Simulation summary

Ru(0001), with a quarter layer of O in hcp hollows (2×2), surface Ru atom (bonded to H and 9 Ru, and to B of the adsorbate; 1.2 Å below the adsorbate-free surface's top heavy atom) beside intact adsorbed BH3, coverage 0.99 per nm² by PBEsol ΔSCF on r2SCAN+rVV10 geometries (remark: its lab check passed, but had no case like this; at best metastable, as a reacted form is lower) → BE(Ru 3d5/2) relative to the Fermi edge with single-line experimental calibration 279.72 eV, XPS chemical shift of Ru 3d5/2 from the substrate component -0.27 eV
bare (110) face of RuAl, surface Ru atom (bonded to 6 Al and 4 Ru, and to 2 C of the adsorbate; 0.2 Å above the adsorbate-free surface's top heavy atom) beside intact adsorbed NiCp2, coverage 1.00 per nm² by r2SCAN ΔSCF on r2SCAN+rVV10 geometries (remark: its lab check passed, but had no case like this; partly dissociated, with a bond stretched by over 18%; its calibration, in a metal, may not carry over) → BE(Ru 3d5/2) relative to the Fermi edge with single-line experimental calibration 278.94 eV